Computed values

r²SCAN+rVV10 predicts that Ca3Ag2Sn2As4 (space group P-3m1, No. 164) has an a of 4.328 angstrom, a c-axis lattice parameter of 17.11 angstrom, a density of 5.223 g/cm^3, an average nearest-neighbor distance ⟨dNN⟩ of 2.791 angstrom, a smallest first-neighbour distance of silver of 2.500 angstrom and a maximum distance from Ag to its first-shell neighbors of 2.500 angstrom.

PBEsol gives IrCo (space group I4_1/amd, No. 141) an a of 3.622 angstrom, a c-axis lattice parameter of 7.417 angstrom, a density of 17.15 g/cm^3 and an average nearest-neighbor distance ⟨dNN⟩ of 2.561 angstrom.